DFT results

[GW (G0W0@HSE06)] SO3 (sulfur(VI) oxide) in P2_1/c, no. 14, +3% biaxial strain in (010), no Poisson relaxation: calculated band gap = 9.77 eV
[DFT-LDA] InGaAl2N4 in Amm2, -1% biaxial strain in the (001) plane: calculated band gap = 1.73 eV
[r2SCAN meta-GGA] In7AlN8 in P3m1, no. 156 (remark: doubtful): mean lattice thermal conductivity at 300 K = 48.35 W/(m K), lattice thermal conductivity across the c axis at 300 K = 56.41 W/(m K)
[r2SCAN meta-GGA] In4AlSb5 in I-4m2: formation energy = -0.23 eV per atom
[PBEsol+D3(BJ)] Sr2Zn4InGaGe2 in Amm2, no. 38, keeping the Sr2Zn4AlGaGe2 lattice: density of states within about 0.2 eV of the Fermi level = 0.247 states/eV per atom
[GGA-PBEsol] B2NP in P-4m2, +1.2% biaxial strain in the (110) plane: lowest optical phonon at the zone centre (negative if imaginary) = 253.2 cm⁻¹, mean lattice thermal conductivity at 300 K = 79.18 W/(m K), lattice thermal conductivity across the c axis at 300 K = 86.40 W/(m K), lattice thermal conductivity along the c axis at 300 K = 64.73 W/(m K), mean lattice thermal conductivity at 300 K with a single isotope of each element = 83.33 W/(m K)
[GGA-PBEsol] Pb3MgS4 in Amm2, no. 38: volume = 23.9 Å³ per atom
[GGA-PBEsol] Ba2IrO6 in Fm-3m, no. 225: Poisson's ratio (Hill average) = 0.334, longitudinal speed of sound in a polycrystal = 3.715 km/s, transverse speed of sound in a polycrystal = 1.854 km/s, elastic Debye temperature = 253.1 K